According to DFT-PBEsol, CoSiY (100) (P4/nmm, No. 129) (slab thickness = 7.8 Å) has a work function of 3.46 eV.
At the DFT-r2SCAN level, the (110) surface of V5CoPt4 (P4/mmm) (3.8 Å film) shows a work function of 4.66 eV.
According to DFT-r2SCAN, Ir₂La₃PtSn₃ (101̄0) (P6̄2m, No. 189) (slab thickness = 6.5 Å) has a work function of 2.54 eV.
According to DFT-PBEsol, Au₂MoPd₂ (101̄0) (P3̄m1, No. 164) (slab thickness = 9.7 Å) has a work function of 4.90 eV.
According to r2SCAN+SOC, Ag₃Al₅ (010) (Cm, No. 8) (slab thickness = 7.3 Å) has a work function of 4.18 eV.
According to DFT-PBEsol, Bi_{Te} (site 1 of 3) in a sheet of Te₃V₂ (x_Bi = 16.7%) (remark: doubtful) has a work function of 4.49 eV.
At the r2SCAN+SOC level, AlCaGa₃ (100) (I4mm, No. 107) (slab thickness = 6.5 Å) shows a work function of 4.08 eV.
According to DFT (LDA), AgCo₂Sn₄ (101̄1) (R3̄m, No. 166) (slab thickness = 10.7 Å) has a work function of 4.42 eV.
According to DFT-r2SCAN, a film, in (001) orientation, of Al₁₂Cr (around 8 Å in thickness) (remark: doubtful) has a work function of 4.04 eV.
According to DFT-r2SCAN, the (11-20) surface of MnFePdNi (P3m1) (7.7 Å film) (remark: doubtful) has a work function of 4.09 eV.
According to MS-B86bl, B11 AuTi (100) (P4/nmm, No. 129) (slab thickness = 9.9 Å) has a work function of 3.59 eV.
At the DFT-PBEsol level, the (010) surface of Co7Ga3 (C2/m) (4.0 Å film) shows a work function of 4.82 eV.